CSe2 (Pa-3), at 0.5 GPa / GW (G0W0@PBE) / theoretical smallest valence-to-conduction band gap at the same k-point 4.135 eV
trigonal CdCa2O3 (P-3m1, No. 164) / hybrid DFT (HSE06) / atomic volume 13.6 A^3/atom
cubic UGe3 (Pm-3m, No. 221) / rVV10 / compression modulus 99 GPa
rhombohedral AlGa2Ni4Lu (R-3m, No. 166) / DFT (r2SCAN) / D(E) averaged from about 0.2 eV below to about 0.2 eV above E_F 0.447 states/eV per atom
tetragonal TlAgNaPO4 (I-4, No. 82) / DFT-PBEsol / harmonic average of the effective mass of holes over crystal directions 2.042 m_e
Ca2MgCu2 (Immm) / DFT-PBEsol / compression modulus 43 GPa
trigonal TaZr3Si2 (P-3m1, No. 164) / DFT-PBEsol / enthalpy of formation -0.56 eV atom⁻¹
monoclinic V3Ta5N6 (C2/m, No. 12) / DFT (r2SCAN) / D(E) averaged from about 0.4 eV below to about 0.4 eV above E_F 0.415 states/eV per atom / Hill-averaged shear modulus G_H 167.3 GPa / E_VRH 426.4 GPa / Hill-averaged Poisson ratio 0.274 / speed of sound (longitudinal, polycrystalline) 6.580 km s⁻¹ / transverse elastic wave velocity in the polycrystal 3.669 km s⁻¹
tetragonal ZnPt4Mn (P4/mmm, No. 123) / rev-vdW-DF2 (remark: not the ground state) / D(E) averaged from about 0.2 eV below to about 0.2 eV above E_F 0.771 states/eV per atom / spin polarization ratio near the Fermi energy 35.60 % / largest atomic spin magnetic moment 3.452 μB
monoclinic CuIr2Zr2 (C2/c, No. 15) / r2SCAN+rVV10 / theoretical band-gap energy 0.00 eV
orthorhombic Ga6Co5V (Immm, No. 71), ε_biax = +1% in the (010) plane / DFT-PBEsol / D(E) averaged from about 0.4 eV below to about 0.4 eV above E_F 0.662 states/eV per atom / spin polarization ratio near the Fermi energy 5.71 % / largest atomic spin magnetic moment 1.522 μB / elastic strain energy 1.185 meV per atom / ⟨σ_∥⟩ (tension positive) 1.727 GPa
hexagonal ordered Hf0.5Zr0.5 (P-6m2, No. 187), ε_biax = +3% in the (0001) plane / rSCAN / D(E) averaged from about 0.2 eV below to about 0.2 eV above E_F 0.763 states/eV per atom / mean carrier speed at the Fermi energy 3.915 10⁵ m/s / elastic strain energy 24.12 meV per atom / ⟨σ_∥⟩ (tension positive) 5.449 GPa